crystal, case, theory, remark, mean Born effective charge of Li along a [e], mean Born effective charge of Li along b [e], mean Born effective charge of Li along c [e], mean Born effective charge of O along a [e], mean Born effective charge of O along b [e], mean Born effective charge of O along c [e]
"TiO2 (anatase, 16 f.u.) with Ti partially replaced by 3 V and 1 Li", "space group P1, fully optimized lattice, most stable atomic arrangement found, axes referred to ideal anatase with a ≤ b", PBEsol on r2SCAN+rVV10 geometries, not checked against measurements, 1.25, 1.25, 1.31, -3.04, -2.94, -2.69